| Compound | Space group | System | Method | Remark | Result | expt. |
|---|---|---|---|---|---|---|
| InBP2 | P3m1 | - | DFT-PBEsol | - | minimum optical phonon frequency ω_min at the Γ point (imaginary modes negative) 72.17 cm⁻¹ | - |
| CdI2-type MgBr2 | - | S_Br center, 1-in-18 doping, with -0.5% equibiaxial strain parallel to (0001) | HSE06+D3(BJ) | - | theoretical widest band gap in the vicinity of the Fermi level 3.584 eV; theoretical energy separation between the highest filled and lowest empty states 1.967 eV; cell spin magnetic moment 1 μB; max. atomic spin moment ms 0.490 μB | undoped MgBr2 (P-3m1): band gap = 8.2 eV |
| Bi4PO4Cl | C2/m | - | DFT-PBE | - | average distance d_avg from Bi to the 3 nearest atoms 2.327 angstrom | - |
| rock-salt TiN | Fm-3m | - | LDA (VWN) | - | DOS near EF (about ±0.2 eV) 0.425 states/eV per atom; avg. Fermi velocity vF 6.998 10⁵ m/s | - |
| MoSi3C4 | P3m1 | neutral V_C center (site 3 of 4), supercell of 32 atoms | DFT-r2SCAN | - | mean outward relaxation of the nearest neighbours around the defect -0.149 angstrom; greatest distance moved by any host atom 0.203 angstrom | - |
| CoFe | Imma | (001) surface, 4.0 Å film | DFT-PBE | doubtful: it includes the strain energy of another functional's geometry | surface energy σ 2.44 J m-2 | - |
| ordered Sb2Se1.5Te1.5 | C2/m | (0 1 0)-oriented surface, film thickness 4.1 Å | DFT (LDA) | - | ionization potential 4.76 eV | - |
| ordered Sn0.125Si0.375Ge0.5 | P-43m | - | GFN1-xTB (tight binding) | - | bulk modulus K 75 GPa | - |